| formula | space group | case | method | remark | result |
|---|---|---|---|---|---|
| Al2O3 | Pbcn | Ce substituting for Al, 1 in 16 | r2SCAN | - | net spin magnetisation per cell 1 μ_B; maximum local spin moment 0.900 μ_B |
| MgCu2SiSSe3 | Cm, monoclinic | Cl_S, sublattice concentration 1/4 | MVS | - | net spin magnetisation per cell 1 μ_B; maximum local spin moment 0.268 μ_B |
| lanthanum ferrite | Imma, orthorhombic | S_O (5-fold site), dopant: S, 16.7% | HSE06 | - | net spin magnetisation per cell 10 μ_B; maximum local spin moment 4.105 μ_B |
| hafnon (hafnium silicate) | - | Ag_Hf, sublattice concentration 1/6 | r2SCAN | doubtful: the moment doesn't fit the electron count, so bands are partly filled on this k-mesh | net spin magnetisation per cell 1.22 μ_B; maximum local spin moment 0.161 μ_B |
| MnZrO3 | R3c, rhombohedral | neutral V_Mn, 40-atom host supercell | PBEsol | - | net spin magnetisation per cell 3 μ_B; maximum local spin moment 4.285 μ_B |
| Fr3Cu3As2 | R-3m, rhombohedral | Sn_As, sublattice concentration 1/8 | MVS | - | net spin magnetisation per cell 0.997 μ_B; maximum local spin moment 0.155 μ_B |
| La2MnAuN | P4/mmm, tetragonal | Co_Mn, dopant: Co, 16.7% | HSE06 | doubtful | net spin magnetisation per cell 16.4 μ_B; maximum local spin moment 3.949 μ_B |
| SrY2O4 | Fd-3m | Ca substituting for Y, 1 in 8 | r2SCAN+D3(BJ) | - | net spin magnetisation per cell 0.989 μ_B; maximum local spin moment 0.120 μ_B |
| Na2ScCrO4 | P2/m, monoclinic | neutral V_O (3-fold site), 32-atom host supercell | PBEsol | - | net spin magnetisation per cell 12 μ_B; maximum local spin moment 2.542 μ_B |
| NiCu5Al4 | P3m1 | In substituting for Al (site 2 of 4), 8.33% In | HSE06 | doubtful | net spin magnetisation per cell 3.611 μ_B |
| Rb2PdH6 | Fm-3m, cubic | Ba_Rb, sublattice concentration 1/8 | r2SCAN | doubtful | net spin magnetisation per cell 0.069 μ_B; maximum local spin moment 0.004 μ_B |
| UO3 | P212121 | H substituting for O (site 1 of 3), 1 in 24 | LDA+U | - | net spin magnetisation per cell 1 μ_B; maximum local spin moment 0.793 μ_B |
| PbBiO2F | P21/m, monoclinic | neutral V_F, 30-atom host supercell | LDA | doubtful | net spin magnetisation per cell 0.215 μ_B; maximum local spin moment 0.014 μ_B |
| Ca2MnSbO6 | C2/m, monoclinic | neutral V_Sb, 40-atom host supercell | r2SCAN | not the ground state | net spin magnetisation per cell 11 μ_B; maximum local spin moment 2.552 μ_B |
| ringwoodite (magnesium orthosilicate) | - | Ir_Mg, sublattice concentration 1/8 | vdW-DF2 | - | net spin magnetisation per cell 1 μ_B; maximum local spin moment 0.708 μ_B |
| gadolinium pyrosilicate | C2/m, monoclinic | neutral V_Gd, 33-atom host supercell | PBEsol | - | net spin magnetisation per cell 32 μ_B; maximum local spin moment 6.817 μ_B |